First-principles data

DFT (PBEsol) predicts that SnO<sub>2</sub> (space group Cc) (remark: without LO-TO splitting) has a highest optical phonon frequency at Γ of 837 cm^-1. Experiment gives SnO2 (rutile, P42/mnm) a highest zone-centre phonon of 782 cm⁻¹ (single crystal, B2g).
PET-MAD-S 1.6 (machine-learned potential) predicts that HfGa2 (space group P6/mmm) (remark: doubtful: it relaxed to a cell whose proportions differ from the given one's by over 8%) has a formation enthalpy of -0.35 eV per atom.
DFT (PBEsol) predicts that gamma-AlTi (space group P4/mmm) (+1% uniaxial strain along [110]) has a density of states N(E) averaged over approximately E<sub>F</sub> ± 0.2 eV of 0.899 states/eV per atom, an average band velocity magnitude at E<sub>F</sub> of 3.731 10⁵ m/s, a polarization-averaged intraband plasma energy of 4.908 eV, a ρ × λ (directional average) of 8.665 10⁻¹⁶ Ω m², a strain energy per atom of 0.663 meV atom⁻¹ and a longitudinal stress in uniaxial tension (+) or compression (−) of 1.243 GPa.
PBEsol0 predicts that antifluorite Rb2S (space group Fm-3m) has a calculated bandgap of 3.58 eV.